DFT results

BaInGa2Ge(100) (space group No. 5), 9.7 Å thick layer | mBEEF | calculated band gap Eg 0.00 eV
Pb3SSeTe(110) (space group No. 11), 7.7 Å thick layer | HSE06 hybrid DFT | ionization potential (IP) 5.01 eV
HfTaSnS6 (space group No. 156) | rVV10 | density of states N(E) averaged over approximately EF ± 0.4 eV 0.258 states/eV per atom
Sr2Bi2O5 (space group P21/c), neutral O vacancy (site 2 of 3), 36-atom cell, from the pure elements | r2SCAN meta-GGA | formation enthalpy 3.65 eV
InGa2TeSe2 (space group P1), I substituting for Se (site 4 of 4), 1 in 12 | r2SCAN+D3(BJ)-ATM (remark: doubtful) | ΔE_sub 1.37 eV
Hf3Ni4As4 (space group P1), Sn substituting for As (site 1 of 4), 1 in 12 | HSE06 hybrid DFT | density of states N(E) averaged over approximately EF ± 0.4 eV 0.192 states/eV per atom
VAu3(0001) (space group No. 194), 4.6 Å thick layer | r2SCAN meta-GGA (remark: not the ground state) | mean nearest-neighbour distance 2.810 angstrom | slab thickness between the outermost nuclei 2.661 angstrom | minimum interatomic distance 2.810 angstrom
TaRh6Pt5 (space group No. 65) | MACE-MPA-0 (machine-learned potential) | minimum optical phonon frequency ω_min at the Γ point (imaginary modes negative) 88.28 1/cm
Ge2STe (space group No. 160) | optB86b-vdW | calculated lowest direct bandgap 0.385 eV
FrY2F7 (space group No. 65) | HSE06 hybrid DFT | calculated largest spacing between adjacent energy levels near the Fermi level 8.506 eV | calculated gap between the highest occupied and lowest unoccupied levels 8.506 eV
AuCu2SbS4 (space group I-42m), Mg substituting for Au, 1 in 4 | HSE06 hybrid DFT | calculated largest spacing between adjacent energy levels near the Fermi level 0.843 eV | calculated gap between the highest occupied and lowest unoccupied levels 0.000 eV
AcOBr(100) (space group No. 129), 6.4 Å thick layer | HSE06 hybrid DFT | electron affinity χ 1.51 eV
ScRhTe (space group No. 216), Pt_Rh, substituted fraction x = 1/8 | r2SCAN meta-GGA | cell length a 6.303 angstrom | average nearest-neighbor distance at the 8-coordinate dopant site 2.772 angstrom | atomic volume change ΔΩ/Ω0 1.297 %
Ga8As3Sb5 (space group Pm), neutral Ga vacancy (site 5 of 8), 32-atom cell | DFT (PBEsol) | density of states N(E) averaged over approximately EF ± 0.4 eV 0.251 states/eV per atom
ZrTiWTe6 (space group No. 149) | r2SCAN+rVV10 | atomic volume 27.7 Å3/atom
pyrite-type GeN2, Ga_N, substituted fraction x = 1/16 | r2SCAN meta-GGA | cell length a 4.824 angstrom | average distance from the dopant atom to the nearest neighboring atom 1.779 angstrom | atomic volume change ΔΩ/Ω0 9.602 %
CaCuO2 (space group No. 65) | HISS | density of states N(E) averaged over approximately EF ± 0.4 eV 0.151 states/eV per atom
L12 TiAl3 (space group No. 221), Sn_Al, substituted fraction x = 1/24 | DFT (PBEsol) (remark: doubtful) | ΔE_sub 0.94 eV
Ti2InN MAX phase | HSE06 hybrid DFT | density of states N(E) averaged over approximately EF ± 0.4 eV 0.382 states/eV per atom
Ba3TaSn2O9 (space group No. 123), V_Ba (q = 0) (site 1 of 2), 30-site supercell, all Δμ = 0 relative to the elemental phases | HSE06 hybrid DFT (remark: doubtful: it includes the strain energy of another functional's geometry) | formation enthalpy 2.91 eV
SnAu2F8 (space group P-1), sheet, 1 layer | r2SCAN+D3(BJ)-ATM | ionization potential (IP) 9.27 eV
FeAl3Si2 (space group No. 60) | DFT-LDA | density of states N(E) averaged over approximately EF ± 0.4 eV 0.257 states/eV per atom
Pd3InSn (space group C2/m), (100) surface, 4.9 Å film | DFT (PBEsol) (remark: doubtful) | density of states N(E) averaged over approximately EF ± 0.2 eV 0.638 states/eV per atom
MoFe2Pt3(110) (space group No. 123), 7.6 Å thick layer | DFT (PBEsol) | work function 5.01 eV